First-principles data

PBEsol gives InP: the InP(110) surface with 1 Cl, 1 S and 2 H added, structure 77328b an E − E_start of -1.05 eV.
LDA gives ZrN/1.8 nm HfO₂/0.7 nm SiO₂ (O-plane vacancies: 3, contact-plane vacancies: 4) a Vth of -0.0626 V, a channel charge density of 12.2 10¹²/cm², an effective work function (EWF) of 4.14 eV and a work of separation of 9.23 J/m2.
PBEsol against the same structure gives LaNiIn intermetallic [P6̄2m] (compare: structure) a ΔE (PBEsol) with respect to the trial's reported lower-lying structure of 25 meV/atom.
DFT (r2SCAN) predicts that Ca5Sn2S8 [Immm] has a mean atomic volume of 24.7 Å3/atom.
PBEsol Born-Oppenheimer dynamics with relativistic knock-on kinematics gives Cd knocked out of AlAs at −1% strain an incident-electron energy threshold for knock-on damage of 262 keV.
DFT (r2SCAN) predicts that La₂O₂Te (lanthanum oxytelluride) [P3̄m1] has a ρ_calc of 6.42 g/cc, an energy above the lowest-energy combination of other phases of 112 meV/atom and a cohesive energy of 6.35 eV atom⁻¹.
DFT (r2SCAN) gives PaAu₂In intermetallic [Fm3̄m] a computed energy band gap of 0.00 eV.
DFT (r2SCAN) gives praseodymium nickel antimonide (PrNi₂Sb₂) [P4/nmm] an E_form of -0.69 eV atom⁻¹.
DFT (r2SCAN) gives RbNaAl2Si2 [P4/nmm] a mean atomic volume of 24.0 Å3/atom.
an estimate of Eu²⁺'s light (r2SCAN+U ΔSCF and a learned potential's force constants, scaled to measurement) predicts that Sr₃AlO₄F [I4/mcm] has a predicted 5d → 4f emission energy E_em of Eu²⁺ of 2.44 eV.
r2SCAN+rVV10 gives NaCl-type ytterbium monotelluride (spin-restricted) a ρ_calc of 8.27 g/cc, a cohesive energy of 4.21 eV atom⁻¹ and a DOS at E_F of 0.439 per eV per atom.
r2SCAN+rVV10 predicts that LaCCl [C2/m] has a ρ_calc of 4.46 g/cc, an energy above the lowest-energy combination of other phases of 33 meV/atom, a cohesive energy of 5.96 eV atom⁻¹ and a DOS at E_F of 0.34 per eV per atom.
r2SCAN+rVV10 predicts that LiTh₄Sb₂Te₃ [R3̄m] has a magnetization M of 0.00 Bohr magnetons per atom.
PBEsol interface line-up with HSE06 oxide band edges predicts that the NbN/2.5 nm HfO₂/0.4 nm SiO₂ gate stack with 3 N in the O layer has an effective work function (EWF) of 4.35 eV.
DFT (r2SCAN) predicts that Ca₆GaAsO₂ [Fm3̄m] has a ρ_calc of 3.30 g/cc, an energy above the lowest-energy combination of other phases of 24 meV/atom, a cohesive energy of 4.14 eV atom⁻¹ and a DOS at E_F of 0.01 per eV per atom.
DFT (r2SCAN) predicts that Sr₂AlH₄I₃ [P2₁] has a mean atomic volume of 27.9 Å3/atom.